compound & case & method & remark & result \\
\hline
a-In–Ga–Zn–O with cation ratio In:Ga:Zn = 1:4:1 & O atom (bonded to 2 Ga and 2 Zn; 2.93 Å from the defect) at an O vacancy (charge 0; the missing O was bonded to 1 In, 1 Ga and 2 Zn; nearest metals Zn at 1.7 Å, In at 1.7 Å, Zn at 1.8 Å, Ga at 2.4 Å and Ga at 3.6 Å) & r²SCAN & such values missed their lab check; a learned potential made the glass & nuclear quadrupole coupling constant C_Q of ¹⁷O -1.67 MHz; ηQ 0.06 \\
a-In–Ga–Zn–O with cation ratio In:Ga:Zn = 1:2:1 & O atom (bonded to 1 Ga and 2 Zn; 3.39 Å from the defect) at an O vacancy (charge +2; the missing O was bonded to 1 In and 2 Ga; nearest metals Ga at 2.0 Å, In at 2.4 Å, Ga at 3.0 Å, Ga at 3.1 Å and Ga at 3.2 Å) & HSE06 on r2SCAN geometries & such values missed their lab check; a learned potential made the glass; the sign means little, as η is near 1 & nuclear quadrupole coupling constant C_Q of ¹⁷O 5.10 MHz \\
In-Zn-O in the amorphous phase (In:Zn at. ratio 2:1) & O atom (bonded to 3 In; 3.77 Å from the defect) at an O vacancy (charge +2; the missing O was bonded to 3 In; nearest metals In at 1.9 Å, In at 2.2 Å, In at 2.5 Å, In at 3.0 Å and In at 3.2 Å) & HSE06 on r2SCAN geometries & such values missed their lab check; a learned potential made the glass & nuclear quadrupole coupling constant C_Q of ¹⁷O 6.20 MHz \\
In-Ga-O in the amorphous phase (In:Ga at. ratio 1:1) & O atom (neighbours Ga at 1.91 Å (which has 5 O), Ga at 1.93 Å (5 O), In at 2.31 Å (5 O), In at 2.50 Å (6 O); 2.71 Å from the defect) at interstitial H (charge -1; as H on metal; nearest metals In at 1.8 Å, In at 2.1 Å, Ga at 2.7 Å, In at 3.2 Å and Ga at 3.4 Å) & HSE06 on r2SCAN geometries & such values missed their lab check; a learned potential made the glass; usually not the lowest form at this charge; includes a lasting rearrangement of the glass & nuclear quadrupole coupling constant C_Q of ¹⁷O -3.73 MHz; ηQ 0.35 \\
amorphous In-Ga-Zn oxide (In:Ga:Zn = 10:1:1) & O atom (bonded to 4 In; 3.35 Å from the defect) at interstitial H (charge -1; as H on metal; nearest metals In at 1.7 Å, Zn at 2.2 Å, Ga at 3.0 Å, In at 3.1 Å and In at 3.5 Å) & LAK on r2SCAN geometries & such values missed their lab check; a learned potential made the glass; usually not the lowest form at this charge; includes a lasting rearrangement of the glass; the sign means little, as η is near 1 & nuclear quadrupole coupling constant C_Q of ¹⁷O 1.25 MHz \\
amorphous Ga-Zn oxide (Ga:Zn = 5:1) & O atom (of a hydroxyl; neighbours Ga at 1.91 Å (which has 5 O), Ga at 1.95 Å (3 O); H at 1.007 Å; 1.01 Å from the defect) at interstitial H (charge -1; as a hydroxyl; nearest metals Ga at 2.4 Å, Ga at 2.5 Å, Ga at 2.6 Å, Ga at 2.6 Å and Ga at 2.9 Å) & r²SCAN & such values missed their lab check; a learned potential made the glass; metals trap two of the electrons; includes a lasting rearrangement of the glass & nuclear quadrupole coupling constant C_Q of ¹⁷O 6.84 MHz; ηQ 0.26 \\
amorphous Ga2O3 (a-Ga2O3) & O atom (bonded to 3 Ga; 2.52 Å from the defect) at an O vacancy holding one H (charge -1; as H on metal; the missing O was bonded to 3 Ga; nearest metals Ga at 1.7 Å, Ga at 1.7 Å, Ga at 2.0 Å, Ga at 3.3 Å and Ga at 3.3 Å) & LAK on r2SCAN geometries & such values missed their lab check; a learned potential made the glass; metals trap two of the electrons & nuclear quadrupole coupling constant C_Q of ¹⁷O 4.48 MHz \\
a-In–Ga–Zn–O with cation ratio In:Ga:Zn = 2:1:1 & O atom (bonded to 3 In and 1 Ga; 3.79 Å from the defect) at interstitial H (charge +1; as a hydroxyl; nearest metals In at 2.5 Å, In at 2.5 Å, Ga at 2.5 Å, Ga at 2.5 Å and In at 2.9 Å) & HSE06 on r2SCAN geometries & such values missed their lab check; a learned potential made the glass & nuclear quadrupole coupling constant C_Q of ¹⁷O 2.94 MHz \\
amorphous In-Ga oxide (In:Ga = 1:2) & O atom (bonded to 1 In and 2 Ga; 3.96 Å from the defect) at interstitial H (charge -1; as H on metal; nearest metals Ga at 1.7 Å, In at 1.9 Å, In at 2.4 Å, Ga at 2.9 Å and Ga at 3.4 Å) & r²SCAN & such values missed their lab check; a learned potential made the glass; usually not the lowest form at this charge & nuclear quadrupole coupling constant C_Q of ¹⁷O 4.82 MHz; ηQ 0.36 \\
In-Zn-O in the amorphous phase (In:Zn at. ratio 5:1) & O atom (bonded to 1 In and 3 Zn; 3.18 Å from the defect) at an O vacancy holding one H (charge +1; as H on metal; the missing O was bonded to 2 In and 1 Zn; nearest metals Zn at 1.9 Å, In at 2.2 Å, In at 2.6 Å, Zn at 2.7 Å and In at 3.3 Å) & LAK on r2SCAN geometries & such values missed their lab check; a learned potential made the glass; includes a lasting rearrangement of the glass & nuclear quadrupole coupling constant C_Q of ¹⁷O 0.43 MHz \\
underdense amorphous InGaZnO4 of density 5.24 g/cm³ & O atom (bonded to 2 In and 1 Zn; 3.59 Å from the defect) at an O vacancy with one H 2.5 Å away (charge -1; as H on metal; the missing O was bonded to 2 In and 2 Zn; the metals nearest to the vacant site are In at 1.7 Å, Zn at 1.8 Å, In at 2.1 Å, Zn at 2.3 Å and Ga at 3.4 Å) & HSE06 on r2SCAN geometries & such values missed their lab check; a learned potential made the glass; it may ionize in a larger cell; metals trap two of the electrons, and in HSE06 such forms are almost never as stable as charge +1 & nuclear quadrupole coupling constant C_Q of ¹⁷O 5.08 MHz \\
a-In–Ga–Zn–O with cation ratio In:Ga:Zn = 3:1:1 & O atom (bonded to 2 In, 1 Ga and 1 Zn; 3.50 Å from the defect) at interstitial H (charge +1; as a hydroxyl; nearest metals Ga at 2.4 Å, In at 2.6 Å, Ga at 2.6 Å, In at 2.9 Å and In at 2.9 Å) & HSE06 on r2SCAN geometries & such values missed their lab check; a learned potential made the glass & nuclear quadrupole coupling constant C_Q of ¹⁷O 3.33 MHz \\
Ga-Zn-O in the amorphous phase (Ga:Zn at. ratio 1:1) & O atom (bonded to 1 Ga and 2 Zn; 2.91 Å from the defect) at an O vacancy holding one H (charge +1; as H on metal; the missing O was bonded to 1 Ga and 3 Zn; nearest metals Ga at 1.9 Å, Zn at 2.1 Å, Zn at 2.7 Å, Ga at 2.8 Å and Zn at 3.1 Å) & LAK on r2SCAN geometries & such values missed their lab check; a learned potential made the glass & nuclear quadrupole coupling constant C_Q of ¹⁷O 3.73 MHz \\
In-Ga-O in the amorphous phase (In:Ga at. ratio 2:1) & O atom (bonded to 1 In and 2 Ga; 2.93 Å from the defect) at an O vacancy (charge 0; the missing O was bonded to 1 In and 2 Ga; nearest metals Ga at 1.5 Å, In at 2.1 Å, Ga at 2.1 Å, In at 3.0 Å and In at 3.5 Å) & LAK on r2SCAN geometries & such values missed their lab check; a learned potential made the glass & nuclear quadrupole coupling constant C_Q of ¹⁷O 5.51 MHz \\
Ga-Zn-O in the amorphous phase (Ga:Zn at. ratio 2:1) & O atom (bonded to 2 Ga and 1 Zn at 1.85 to 1.95 Å), no defects, quench #4 & r²SCAN & such values missed their lab check; a learned potential made the glass & nuclear quadrupole coupling constant C_Q of ¹⁷O 5.86 MHz; ηQ 0.54 \\
a-In–Ga–Zn–O with cation ratio In:Ga:Zn = 3:2:1 & O atom (bonded to 1 In and 2 Ga; 2.58 Å from the defect) at interstitial H (charge -1; as a hydroxyl; nearest metals Zn at 2.4 Å, Ga at 2.4 Å, Ga at 2.5 Å, Ga at 2.7 Å and In at 2.9 Å) & r²SCAN & such values missed their lab check; a learned potential made the glass; metals trap two of the electrons, and in HSE06 such forms are almost never as stable as charge +1; includes a lasting rearrangement of the glass & nuclear quadrupole coupling constant C_Q of ¹⁷O 3.80 MHz; ηQ 0.55 \\